DFT results

clean (100)-oriented TiN surface, reaction C2F3O2* → CF3* + CO2 at a full inhibitor layer of CF3COOH (bound by CF3COOH → C2O2F3* + ½ H2; 5.6 per nm²), simulation cell cross-section 1.78 nm² | RPBE//r2SCAN+rVV10 (remark: r2SCAN+rVV10 missed its lab check on layers' densities and losses; a higher saddle may lie on the way) | activation energy Ea: 3.21 eV
aminated (001) facet of monoclinic HfO2 with bridge sites occupied by NH2 at 3.8 groups/nm² and OH at 3.8 groups/nm², reaction Mo(CO)6 → Mo(CO)5* + CO, simulation cell cross-section 1.06 nm² | HSE06-D3(BJ)//r2SCAN+rVV10 (remark: r2SCAN+rVV10 missed its lab check on barriers; the slab has a lower form) | activation energy from the adsorbed state: 1.33 eV | transition-state energy relative to the separated reactants: 0.57 eV
α-cristobalite SiO2(101) surface with 4.9 Si-H groups per nm², reaction HfCp(NMe2)3 → Hf(C5H5)(NMe2)2* + NMe2* (opening one of the surface's Si-O bonds; HfCp(NMe2)3 = (cyclopentadienyl)tris(dimethylamido)hafnium), simulation cell cross-section 1.63 nm² | optB88-vdW//r2SCAN+rVV10 (remark: r2SCAN+rVV10 missed its lab check on barriers; a lower path may exist) | activation energy from the adsorbed state: 2.77 eV | transition-state energy relative to the separated reactants: 1.93 eV
Si(110) surface with each topmost Si atom capped by one hydrogen atom, reaction MoOCl4 → MoOCl3* + Cl* (opening one of the surface's Si-Si bonds), simulation cell cross-section 1.25 nm² | r2SCAN+rVV10 (remark: this method missed its lab check on barriers; a higher saddle may lie on the way; a spin crossing wasn't calculated; an approximate top, which may be no true saddle; an electron probably moves on adsorption; its electronic state is in doubt) | activation energy from the adsorbed state: 1.68 eV